Zn2IrY8 (C2/m, monoclinic) by DFT (r2SCAN) → elastic stiffness C11 91.4 GPa, elastic stiffness C12 36.1 GPa, elastic stiffness C13 42.9 GPa, elastic stiffness C22 85.9 GPa, elastic stiffness C23 37.0 GPa, elastic stiffness C33 92.0 GPa
IrTi2 (I4/mmm, tetragonal) by DFT (r2SCAN) → elastic stiffness C11 339 GPa, elastic stiffness C12 123 GPa, elastic stiffness C13 140 GPa, elastic stiffness C33 272 GPa, elastic stiffness C44 129 GPa, elastic stiffness C66 107 GPa
Bi3La10Te3 (P-62m, hexagonal) by r2SCAN+rVV10 → elastic stiffness C11 103 GPa, elastic stiffness C12 46.2 GPa, elastic stiffness C13 27.8 GPa, elastic stiffness C33 104 GPa, elastic stiffness C44 25.4 GPa
inverse spinel magnesium orthotitanate (Imma, orthorhombic) by DFT (r2SCAN) → elastic stiffness C11 253 GPa, elastic stiffness C12 69.7 GPa, elastic stiffness C13 132 GPa, elastic stiffness C22 334 GPa, elastic stiffness C23 117 GPa, elastic stiffness C33 224 GPa
Ba2YGaS5 (P-1) by r2SCAN+rVV10 → elastic stiffness C24 -0.4 GPa, elastic stiffness C25 -1.7 GPa, elastic stiffness C26 3.5 GPa, elastic stiffness C34 0.5 GPa, elastic stiffness C35 -3.6 GPa, elastic stiffness C36 3.5 GPa
NbEuBa2O6 (C2/c, monoclinic) by DFT (r2SCAN) → elastic stiffness C11 218 GPa, elastic stiffness C12 92.9 GPa, elastic stiffness C13 101 GPa, elastic stiffness C22 218 GPa, elastic stiffness C23 93.1 GPa, elastic stiffness C33 222 GPa
CuSc3Se (Cmcm, orthorhombic) by DFT (r2SCAN) → elastic stiffness C44 36.9 GPa, elastic stiffness C55 42.2 GPa, elastic stiffness C66 58.7 GPa
Ca2Ga3Si (Pmm2) by DFT (r2SCAN) → elastic stiffness C11 162 GPa, elastic stiffness C12 13.5 GPa, elastic stiffness C13 43.4 GPa, elastic stiffness C22 90.2 GPa, elastic stiffness C23 11.3 GPa, elastic stiffness C33 171 GPa
cubic cobalt diselenide by DFT (r2SCAN) → elastic stiffness C11 163 GPa, elastic stiffness C12 57.3 GPa, elastic stiffness C44 57.8 GPa
C18H26CuN4O8S2 (P-1, triclinic) by r2SCAN+rVV10 → elastic stiffness C44 12.1 GPa, elastic stiffness C55 9.2 GPa, elastic stiffness C66 4.7 GPa, elastic stiffness C14 -2.3 GPa, elastic stiffness C15 0.3 GPa, elastic stiffness C16 0.0 GPa
Al7Cu5Y (Imm2, orthorhombic) by DFT (r2SCAN) → elastic stiffness C11 219 GPa, elastic stiffness C12 69.6 GPa, elastic stiffness C13 55.5 GPa, elastic stiffness C22 236 GPa, elastic stiffness C23 57.5 GPa, elastic stiffness C33 257 GPa
AgMnSnS4 (Imma) by DFT (r2SCAN) → elastic stiffness C11 102 GPa, elastic stiffness C12 39.7 GPa, elastic stiffness C13 55.2 GPa, elastic stiffness C22 133 GPa, elastic stiffness C23 61.8 GPa, elastic stiffness C33 83.4 GPa